δ-CsPbI3 [Pnma] by r²SCAN+rVV10 => n-type DOS effective mass 1.7 mₑ, electron effective density of states (Nc) at 300 K 5.5e+19 per cm³, CB1–CB2 separation 0.00 eV, valence-band hole effective mass 1.5 mₑ, valence band DOS mass 2.4 mₑ, hole effective density of states (Nv) at 300 K 9.3e+19 per cm³
orthorhombic potassium lead tribromide [No. 63] by r²SCAN+rVV10 => n-type DOS effective mass 0.86 mₑ, electron effective density of states (Nc) at 300 K 2e+19 per cm³, CB1–CB2 separation 0.00 eV, valence-band hole effective mass 0.82 mₑ, valence band DOS mass 1.3 mₑ, hole effective density of states (Nv) at 300 K 3.6e+19 per cm³
orthorhombic Ti₂CaO₅ [No. 59] by DFT-r2SCAN => n-type DOS effective mass 2.1 mₑ, electron effective density of states (Nc) at 300 K 7.8e+19 per cm³, CB1–CB2 separation 0.34 eV, valence-band hole effective mass 3.3 mₑ, valence band DOS mass 5.0 mₑ, hole effective density of states (Nv) at 300 K 2.8e+20 per cm³
orthorhombic nickel tantalate [No. 60] by r²SCAN+U => n-type DOS effective mass 2.9 mₑ, electron effective density of states (Nc) at 300 K 1.3e+20 per cm³, energy separation to the next conduction band of the same spin 0.00 eV, energy separation to the opposite-spin conduction band minimum 0.44 eV, valence-band hole effective mass 3.9 mₑ, valence band DOS mass 7.4 mₑ
NpZrN2Te [P21/m] by DFT-r2SCAN => n-type DOS effective mass 9.5 mₑ, electron effective density of states (Nc) at 300 K 7.4e+20 per cm³, energy separation to the next conduction band of the same spin 0.00 eV, valence-band hole effective mass 0.71 mₑ, valence band DOS mass 1.6 mₑ, hole effective density of states (Nv) at 300 K 5.1e+19 per cm³
triclinic Hg₂LiBr₅ [No. 1] by r²SCAN+rVV10 => n-type DOS effective mass 0.59 mₑ, electron effective density of states (Nc) at 300 K 1.1e+19 per cm³, CB1–CB2 separation 1.43 eV, valence-band hole effective mass 2.9 mₑ, valence band DOS mass 8.4 mₑ, hole effective density of states (Nv) at 300 K 6.1e+20 per cm³
trigonal RhCdAgCl₆ [No. 163] by DFT-r2SCAN => n-type DOS effective mass 6.7 mₑ, electron effective density of states (Nc) at 300 K 4.3e+20 per cm³, CB1–CB2 separation 0.00 eV, valence-band hole effective mass 2.3 mₑ, valence band DOS mass 4.0 mₑ, hole effective density of states (Nv) at 300 K 2e+20 per cm³
triclinic C₂₄H₂₂K₂O₁₂P₄ [No. 2] by r²SCAN+rVV10 => n-type DOS effective mass 8.0 mₑ, electron effective density of states (Nc) at 300 K 5.7e+20 per cm³, CB1–CB2 separation 0.09 eV, valence-band hole effective mass 19 mₑ, valence band DOS mass 11 mₑ, hole effective density of states (Nv) at 300 K 9.8e+20 per cm³
monoclinic SnSi₇N₁₀ [No. 7] by DFT-r2SCAN => n-type DOS effective mass 0.84 mₑ, electron effective density of states (Nc) at 300 K 1.9e+19 per cm³, CB1–CB2 separation 0.30 eV, valence-band hole effective mass 1.5 mₑ, valence band DOS mass 1.5 mₑ, hole effective density of states (Nv) at 300 K 4.6e+19 per cm³
orthorhombic lanthanum lutetium oxide by DFT-r2SCAN => n-type DOS effective mass 3.3 mₑ, electron effective density of states (Nc) at 300 K 1.5e+20 per cm³, CB1–CB2 separation 0.12 eV, valence-band hole effective mass 2.0 mₑ, valence band DOS mass 3.0 mₑ, hole effective density of states (Nv) at 300 K 1.3e+20 per cm³
rhombohedral Bi₆O₈S [No. 148] by DFT-r2SCAN => n-type DOS effective mass 1.1 mₑ, electron effective density of states (Nc) at 300 K 3e+19 per cm³, CB1–CB2 separation 0.58 eV, valence-band hole effective mass 2.1 mₑ, valence band DOS mass 4.4 mₑ, hole effective density of states (Nv) at 300 K 2.3e+20 per cm³
CsIrPbH6 [P3m1] by DFT-r2SCAN => n-type DOS effective mass 2.7 mₑ, electron effective density of states (Nc) at 300 K 1.1e+20 per cm³, CB1–CB2 separation 1.66 eV, valence-band hole effective mass 4.1 mₑ, valence band DOS mass 12 mₑ, hole effective density of states (Nv) at 300 K 1.1e+21 per cm³
monoclinic LaTiP₂O₈ [No. 5] by r²SCAN+U => n-type DOS effective mass 13 mₑ, electron effective density of states (Nc) at 300 K 1.1e+21 per cm³, energy separation to the next conduction band of the same spin 0.10 eV, valence-band hole effective mass 26 mₑ, valence band DOS mass 17 mₑ, hole effective density of states (Nv) at 300 K 1.7e+21 per cm³
monoclinic C₅H₅AlBr₃N [No. 14] by r²SCAN+rVV10 => n-type DOS effective mass 6.6 mₑ, electron effective density of states (Nc) at 300 K 4.2e+20 per cm³, CB1–CB2 separation 0.00 eV, valence-band hole effective mass 7.5 mₑ, valence band DOS mass 9.9 mₑ, hole effective density of states (Nv) at 300 K 7.9e+20 per cm³
C4H8Cl2CuN2O4 [C2/c] by r²SCAN+rVV10 => n-type DOS effective mass 14 mₑ, electron effective density of states (Nc) at 300 K 1.3e+21 per cm³, energy separation to the next conduction band of the same spin 0.00 eV, valence-band hole effective mass 4.2 mₑ, valence band DOS mass 5.8 mₑ, hole effective density of states (Nv) at 300 K 3.5e+20 per cm³
LiRaYO3 [Cmcm] by DFT-r2SCAN => n-type DOS effective mass 0.63 mₑ, electron effective density of states (Nc) at 300 K 1.3e+19 per cm³, CB1–CB2 separation 0.73 eV, valence-band hole effective mass 2.5 mₑ, valence band DOS mass 3.9 mₑ, hole effective density of states (Nv) at 300 K 1.9e+20 per cm³